First-principles data

compound, symmetry, case, theory, remark, conduction-band effective mass [m₀]
GeSe2, I-42d, +2.4% biaxial strain in the (001) plane, PBEsol, -, 0.60
RhC6N6H3, "P-31m, trigonal", -, HSE06, -, 2.14
C16H6Cl2N4, "P21/c, monoclinic", at 4 GPa, r²SCAN+D3(BJ), -, 1.63
Mg2Cd2S3Se, "R3m, rhombohedral", -, PBEsol, -, 0.16
CF5NS2, P-1, -1% biaxial strain in the (100) plane, r²SCAN+D3(BJ), -, 3.53
MgGaSiN3, "Cc, monoclinic", -, r2SCAN, -, 0.31
K2ScInO4, "P-6m2, hexagonal", +1% biaxial strain in the (0001) plane, HSE06, -, 0.48
Ba3CaW2O6F8, "P1, triclinic", -, r2SCAN, doubtful, 2.72
BiTlF6, Fm-3m, +1.2% uniaxial strain along [001], PBEsol, -, 0.40
thiourea (CH4N2S), "Pnma, orthorhombic", -, rVV10, -, 1.52
Pb6STe5, "C2/m, monoclinic", -1% biaxial strain in the (010) plane, GLLB-SC, -, 0.16
C10H14O4Pt, "P-1, triclinic", -, r²SCAN+D3(BJ), doubtful, 2.68
CsOsF6, "R-3m, rhombohedral", "+1% uniaxial strain along [1-100], other dimensions held", OFR2, doubtful, 5.90
Ir4Sb4TeS3, R3, -, r2SCAN, -, 0.63
Pb2Zr3O8, "C2/m, monoclinic", on the lattice of Ca2Zr3O8, r2SCAN, doubtful, 1.26
In2Al2B3N7, "Imm2, orthorhombic", -, r2SCAN, -, 0.34